DFT results

With HISS, we obtain for O interstitial defect near the interface between SiO2 and the underlying Si3N4 (1.4 Å into the amorphous Si3N4 from interface 2, bonded to 2 Si at charge +2, bonded to 2 Si at charge -2, Fermi level at the VBM of amorphous Si3N4, against O2 molecules) (remark: one site in one model; its depth differs with its charge; not checked against measurements) an E_form(q = -1) of 2.56 eV and an E_form(q = -2) of 3.67 eV.

Calculations on the transition state of the gas-phase protolysis SiClF2CH3 + HF → SiClF3 + CH4 (singlet path) with ωB97X-D3(BJ) yield a magnitude of the imaginary vibrational frequency of 977 cm⁻¹, a length of the additional Si-H bond between the two reactants of 1.80 Å, a Si-H MBO (additional reactant–reactant bond) of 0.15 and a Hirshfeld charge of the first reactant fragment of 0.04 e.

Calculations on a regular Si–O bond in the interfacial region of HfO2 on Si(001) (0.4 Å into the Si from interface 1, the upper (001) face of Si against HfO2, total charge 0, reaction: among the atoms of Si-O + HF, a step that breaks Si-O, Hf-O, O-Hf, O-H, Hf-F, Hf-O, O-Hf, Hf-O and Hf-F and forms Si-F, O-H, O-Hf, O-Hf, Hf-O, Hf-O and O-Hf) with r²SCAN (remark: one path at one site in one model; may include a change elsewhere in the stack; not checked against measurements) yield an energy change from the isolated neutral site and gaseous HF to the initial state of -0.88 eV and a ΔEFS vs. neutral site + HF(g) of 1.40 eV.

With r²SCAN ΔSCF on r²SCAN+rVV10 geometries, we obtain for a Cl atom (in Cl2Hf; bonded to Hf, and to 2 Ti of the surface; one of 2 alike) of reacted HfCl4 (split into Cl2Hf (on Ti) and 2 × Cl (on Ti)) on bare Ti(0001) (coverage 0.84 per nm²) (remark: its lab check passed, but had no case like this; other products may be lower) a Cl 2p3/2 core-level binding energy (CLBE, Fermi-level reference, aligned to one measured peak) of 199.76 eV.